Calculations on La<sub>3</sub>MgN (Pm-3m) with r2SCAN+rVV10 yield a real part of the dielectric constant at a wavelength of 633 nm of -6.0 and an imaginary part of the dielectric function at 633 nm of 18. Calculations on LaO<sub>5</sub>Ti<sub>2</sub> (Pmmn) with r2SCAN+U yield a principal EFG component V<sub>zz</sub> at the La site of -18.8 ×10²¹ V/m², a η<sub>Q</sub>(La) of 0.82, a size of the La NMR quadrupolar coupling C<sub>Q</sub> of 93.5 MHz, a highest La NQR frequency of 18.6 MHz, a principal EFG component V<sub>zz</sub> at the Ti site of 4.87 ×10²¹ V/m² and a η<sub>Q</sub>(Ti) of 0.46. With r2SCAN+rVV10, we obtain for Ca<sub>3</sub>PZn (Pnma) a mean atomic volume of 27.5 Å³ per atom. Calculations on Tl3PbCe3Se8 (R-3m) with r2SCAN+rVV10 yield a calculated band gap E<sub>g</sub> of 0.00 eV. Calculations on Ba<sub>2</sub>H<sub>2</sub>Se (P-3m1) with r2SCAN+rVV10 shifted to the HSE06 gap yield an ordinary refractive index at 589 nm of 2.08 and a refractive index for 589 nm light polarised parallel to the c-axis of 2.12. With r2SCAN+U, we obtain for Fe<sub>4</sub>La<sub>2</sub>O<sub>11</sub>Ra<sub>2</sub> (Cmmm) a magnetization M of 0.00 Bohr magnetons per atom. With r2SCAN, we obtain for LaPdIrO6 (P-31c) a mean Bader atomic volume of lanthanum of 19.3 Å3, a mean Bader atomic volume of palladium of 11.0 Å3, a mean Bader atomic volume of iridium of 11.4 Å3 and a mean Bader atomic volume of oxygen of 13.3 Å3. Calculations on TbNi2B2 (C2/c) with r2SCAN yield a Tb 5d orbital occupancy per atom of 2.1, an occupied Tb 5d band centre relative to E<sub>F</sub> of -3.14 eV, a Ni 3d orbital occupancy per atom of 8.7, an occupied Ni 3d band centre relative to E<sub>F</sub> of -2.71 eV, a B 2p orbital occupancy per atom of 2.7 and an occupied B 2p band centre relative to E<sub>F</sub> of -4.10 eV. Calculations on La2Rh3IrGa4 (P-4m2) with r2SCAN yield an Ir 5d orbital occupancy per atom of 8.0, an occupied Ir 5d band centre relative to E<sub>F</sub> of -2.72 eV, a Ga 4s orbital occupancy per atom of 1.1, an occupied Ga 4s band centre relative to E<sub>F</sub> of -7.00 eV, a Ga 4p orbital occupancy per atom of 2.1 and an occupied Ga 4p band centre relative to E<sub>F</sub> of -2.91 eV. Calculations on YScPt2Sb2 (Pm) with r2SCAN + SOC yield an energy separation of the spin-split valence bands of 0.00 meV, an α (VB spin splitting) of 0.06 eV Å, a conduction-band spin splitting of 12 meV and a k-linear conduction-band spin-splitting coefficient of 0.21 eV Å. Calculations on MnNiV<sub>6</sub> (Pm-3) with r2SCAN yield an electronic density of states at the Fermi level N(E<sub>F</sub>) of 0.88 per eV per atom. Calculations on Hf3Ti (P63/mmc) with r2SCAN yield a density of states at the Fermi energy including spin-orbit interaction of 0.72 per eV per atom and a cohesive energy including spin-orbit coupling of 5.65 eV per atom. With r2SCAN, we obtain for PbRu<sub>4</sub>Sc<sub>5</sub> (P4/mmm) a plasma energy of 4.80 eV, an rms electron group velocity at E<sub>F</sub> of 6.14 ×10⁵ m/s, a product of electrical resistivity ρ and carrier mean free path λ of 14.1 ×10⁻¹⁶ Ω m², a minimum plasma frequency of 2.46 eV, a Drude plasma energy (maximum over directions) of 5.61 eV and a figure of merit ρλ along the optimal transport axis of 10.6 ×10⁻¹⁶ Ω m². Calculations on epsilon-Cu3Sn (Pmmn) with r2SCAN yield a lightness in the CIE L*a*b* color space of 79, a CIELAB red-green coordinate a* of -3, a CIELAB b* of -6 and a chroma C* of 7. Calculations on TbMo2SbO9 (C2/c) with r2SCAN shifted to the HSE06 gap yield a n(589 nm) at 60° from c of 2.08, a refractive index n along [010] at λ = 589 nm of 2.09 and a refractive index at 589 nm in a direction 26° from the a axis of 2.12. With r2SCAN, we obtain for Ge<sub>2</sub>La<sub>2</sub>Ru (C2/m) a mean atomic volume of 23.8 Å³ per atom. With r2SCAN+rVV10, we obtain for K2Cu5Te5 (Cmcm) a partial DOS of Cu 3d states at E<sub>F</sub> per eV and Cu atom of 0.12, a partial DOS of Te 5s states at E<sub>F</sub> per eV and Te atom of 0.004 and a partial DOS of Te 5p states at E<sub>F</sub> per eV and Te atom of 0.30. Calculations on La<sub>2</sub>MnPt<sub>4</sub>Si<sub>3</sub> (P-4m2) with r2SCAN yield a slope of ln(magnetic moment) vs. ln(volume) of 0.49 and an incompressibility K of 142 GPa. With r2SCAN, we obtain for CdGaRh<sub>2</sub> (P4/mmm) a mean atomic volume of 14.8 Å³ per atom. With r2SCAN, we obtain for LaCuAs2 (Fmm2) an imaginary part of the interband dielectric function at 3 eV of 18 and an imaginary part of the interband dielectric function at 5 eV of 9.5. With r2SCAN, we obtain for Ag<sub>2</sub>PSe<sub>3</sub> (P2<sub>1</sub>2<sub>1</sub>2<sub>1</sub>) a formation energy per atom of -0.17 eV per atom. Calculations on BaGe<sub>3</sub>Ni (Cmcm) with r2SCAN yield a principal EFG component V<sub>zz</sub> at the Ba site of 4.06 ×10²¹ V/m², a η<sub>Q</sub>(Ba) of 0.11, a size of the Ba NMR quadrupolar coupling C<sub>Q</sub> of 23.2 MHz, a highest Ba NQR frequency of 11.6 MHz, a principal EFG component V<sub>zz</sub> at the Ni site of 0.46 ×10²¹ V/m² and a η<sub>Q</sub>(Ni) of 0.82. Calculations on Ca<sub>2</sub>Fe<sub>3</sub>LaO<sub>8</sub> (Pmc2<sub>1</sub>) with r2SCAN+U yield a size of the La NMR quadrupolar coupling C<sub>Q</sub> of 49.3 MHz and a highest La NQR frequency of 10.6 MHz. With HSE06, we obtain for Rb2LiYCl6 (Fm-3m) a calculated band gap E<sub>g</sub> of 6.35 eV. Calculations on BiGd<sub>3</sub>O<sub>7</sub> (P-1) with r2SCAN yield a C<sub>44</sub> of 70.1 GPa, a C<sub>55</sub> of 72.5 GPa, a C<sub>66</sub> of 75.4 GPa, a C<sub>14</sub> of 2.8 GPa, a C<sub>15</sub> of -2.1 GPa and a C<sub>16</sub> of -0.3 GPa. Calculations on K2ScTe3O12 (R-3m) with r2SCAN yield a closest Te–O contact distance of 1.86 angstrom, a closest Sc–O contact distance of 2.08 angstrom and a closest K–O contact distance of 3.03 angstrom. Calculations on ScZn<sub>6</sub>Zr (P-6m2) with r2SCAN yield a free-carrier plasma energy without interband screening of 3.99 eV, a lowest principal unscreened plasma frequency of 3.89 eV, a first (lowest) plasmon energy of 14.46 eV, a localized surface plasmon resonance quality factor −ε<sub>1</sub>/ε<sub>2</sub> at 633 nm of 0.16, a solar absorptance of an opaque sample of 39 % and a visible transmittance T<sub>vis</sub> at a film thickness of 10 nm of 30 %. Calculations on Sr2VN3 (C2/c) with r2SCAN yield a V 3d orbital occupancy per atom of 3.2, a normalized first moment of the occupied V 3d projected density of states about the VBM of -2.72 eV, a N 2p orbital occupancy per atom of 4.4 and a normalized first moment of the occupied N 2p projected density of states about the VBM of -1.90 eV. Calculations on AlKMo<sub>2</sub>O<sub>8</sub> (P-3m1) with r2SCAN yield a ∂E<sub>g</sub>/∂p of 3.7 meV/GPa, a calculated bandgap volume deformation potential α<sub>V</sub> of -0.13 eV, a calculated V(∂E<sub>g</sub>^dir/∂V) of -0.13 eV and an incompressibility K of 34.3 GPa. Calculations on As<sub>3</sub>MnO<sub>9</sub> (C222<sub>1</sub>) with r2SCAN+U yield a conduction-band density-of-states effective mass of 2.3 m_e, an effective conduction band density of states (300 K) of 8.7e+19 per cm³, an energy difference from the first conduction band to the next with the same spin of 0.01 eV, a hole mass of 10 m_e, a valence band DOS mass of 7.9 m_e and a 300 K effective density of valence-band states N<sub>V</sub> of 5.5e+20 per cm³. With r2SCAN+rVV10 shifted to the HSE06 gap, we obtain for CH<sub>3</sub>Cl<sub>3</sub>Te (P2<sub>1</sub>/c) a n(589 nm) at 42° from c of 1.88, a refractive index n along [010] at λ = 589 nm of 2.11 and a refractive index at 589 nm in a direction 11° from the a axis of 2.17. Calculations on AgGeSnTe<sub>3</sub> (P2<sub>1</sub>/m) with r2SCAN+rVV10 yield a partial DOS of Te 5p states at E<sub>F</sub> per eV and Te atom of 0.39.